| crystal | symmetry | system | theory | lowest Γ-point phonon frequency excluding acoustic modes (imaginary reported as negative) [cm^-1] |
|---|---|---|---|---|
| rhombohedral MgO<sub>2</sub>Zn | R-3m | +1.6% axial strain along [1-100] at fixed cross-section | GGA-PBEsol | 151.0 |